First-principles data

Formula, Symmetry, Case, Functional, Result
CuWTa₂ (110) surface, "P4/mmm, No. 123", film thickness 11.5 Å, r2SCAN meta-GGA, ⟨dNN⟩ 2.687 Å; height difference between the highest and lowest nuclei in the film 9.088 Å; min. internuclear distance 2.668 Å
CuAu₃ (11-20) surface, "R-3m, No. 166", film thickness 4.3 Å, r2SCAN meta-GGA, ⟨dNN⟩ 2.661 Å; height difference between the highest and lowest nuclei in the film 2.830 Å; min. internuclear distance 2.417 Å
SnPb₃Se₃Te (110) surface, "P4mm, No. 99", film thickness 6.3 Å, r2SCAN meta-GGA, ⟨dNN⟩ 2.805 Å; height difference between the highest and lowest nuclei in the film 3.068 Å; min. internuclear distance 2.779 Å
Sc4Ru2ZnGa, R-3m, "(11-20) surface, 6.9 Å film", r2SCAN meta-GGA, ⟨dNN⟩ 2.741 Å; height difference between the highest and lowest nuclei in the film 4.704 Å; min. internuclear distance 2.608 Å
chalcopyrite CdSiSb₂ (110) surface, -, film thickness 4.5 Å, HSE06 hybrid DFT, ⟨dNN⟩ 2.564 Å; height difference between the highest and lowest nuclei in the film 3.548 Å; min. internuclear distance 2.480 Å
ordered Cd₀.₈Hg₀.₂Se₀.₂Te₀.₈ (010) surface, "Imm2, No. 44", film thickness 11.4 Å, HSE06 hybrid DFT, ⟨dNN⟩ 2.743 Å; height difference between the highest and lowest nuclei in the film 9.488 Å; min. internuclear distance 2.697 Å
Pt₃Ru₄ (110) surface, "I4/mmm, No. 139", film thickness 9.5 Å, r2SCAN meta-GGA, ⟨dNN⟩ 2.592 Å; height difference between the highest and lowest nuclei in the film 7.639 Å; min. internuclear distance 2.501 Å
InZnAu₂Ba (100) surface, "I-4m2, No. 119", film thickness 4.5 Å, r2SCAN meta-GGA, ⟨dNN⟩ 2.766 Å; height difference between the highest and lowest nuclei in the film 2.951 Å; min. internuclear distance 2.585 Å
AlAu₂ (001) surface, "I4₁/amd, No. 141", film thickness 22.8 Å, r2SCAN meta-GGA, ⟨dNN⟩ 2.663 Å; height difference between the highest and lowest nuclei in the film 20.36 Å; min. internuclear distance 2.648 Å
InGaBi2, I-42d, "(110) surface, 4.6 Å film", r2SCAN meta-GGA, ⟨dNN⟩ 2.763 Å; height difference between the highest and lowest nuclei in the film 3.174 Å; min. internuclear distance 2.711 Å
IrLaSbO (101) surface, "P4/nmm, No. 129", film thickness 7.6 Å, r2SCAN meta-GGA, ⟨dNN⟩ 2.423 Å; height difference between the highest and lowest nuclei in the film 7.096 Å; min. internuclear distance 2.255 Å
SnSeTe, Pnma, "(010) surface, 6.0 Å film", GGA-PBEsol, ⟨dNN⟩ 2.720 Å; height difference between the highest and lowest nuclei in the film 3.952 Å; min. internuclear distance 2.660 Å
Al₂CuNi (110) surface, "Fm-3m, No. 225", film thickness 6.2 Å, r2SCAN meta-GGA, ⟨dNN⟩ 2.478 Å; height difference between the highest and lowest nuclei in the film 4.218 Å; min. internuclear distance 2.428 Å
Zn₂RuHf₃, -, "thin (110)-oriented layer, about 9 Å thick, with manganese in place of the outermost ruthenium", GGA-PBEsol, ⟨dNN⟩ 2.707 Å; thickness excluding van der Waals radii 6.932 Å; minimum distance d_min from a substitution site to any atom in the rest of the slab 2.530 Å
NiPtFe₂ (100) surface, "I4/mmm, No. 139", film thickness 7.3 Å, r2SCAN meta-GGA, ⟨dNN⟩ 2.539 Å; height difference between the highest and lowest nuclei in the film 5.561 Å; min. internuclear distance 2.504 Å
K2PdS2, Cmc21, "(010) surface, 17.2 Å film", HSE06 hybrid DFT, ⟨dNN⟩ 2.654 Å; height difference between the highest and lowest nuclei in the film 16.17 Å; min. internuclear distance 2.360 Å
Al₃Cu₃Ag (11-20) surface, "R3m, No. 160", film thickness 6.9 Å, r2SCAN meta-GGA, ⟨dNN⟩ 2.551 Å; height difference between the highest and lowest nuclei in the film 5.776 Å; min. internuclear distance 2.364 Å
Pt₅Co, -, "thin (110)-oriented layer, ~8 Å thick ({100} of the parent cubic lattice), outermost Co replaced by Fe", GGA-PBEsol, ⟨dNN⟩ 2.632 Å; thickness excluding van der Waals radii 5.798 Å; minimum distance d_min from a substitution site to any atom in the rest of the slab 2.523 Å
AuPt₂Ru (11-20) surface, "R-3m, No. 166", film thickness 5.5 Å, r2SCAN meta-GGA, ⟨dNN⟩ 2.593 Å; height difference between the highest and lowest nuclei in the film 4.351 Å; min. internuclear distance 2.456 Å
SrAl2TiO6, C2/c, "(001) surface, 8.3 Å film", GGA-PBEsol, ⟨dNN⟩ 1.861 Å; height difference between the highest and lowest nuclei in the film 7.093 Å; min. internuclear distance 1.741 Å
PdGd₂BaO₅ (101) surface, "P4/mbm, No. 127", film thickness 8.7 Å, GGA-PBEsol, ⟨dNN⟩ 2.152 Å; height difference between the highest and lowest nuclei in the film 7.869 Å; min. internuclear distance 1.927 Å
Co₄IrRu₂ (11-20) surface, "R3m, No. 160", film thickness 6.5 Å, GGA-PBEsol, ⟨dNN⟩ 2.394 Å; height difference between the highest and lowest nuclei in the film 5.133 Å; min. internuclear distance 2.323 Å
Pd₂LaSb₂ (100) surface, "P4/nmm, No. 129", film thickness 7.0 Å, r2SCAN meta-GGA, ⟨dNN⟩ 2.757 Å; height difference between the highest and lowest nuclei in the film 5.361 Å; min. internuclear distance 2.549 Å
ZnAg₂Sc (001) surface, "Cmcm, No. 63", film thickness 9.2 Å, r2SCAN meta-GGA, ⟨dNN⟩ 2.795 Å; height difference between the highest and lowest nuclei in the film 7.040 Å; min. internuclear distance 2.755 Å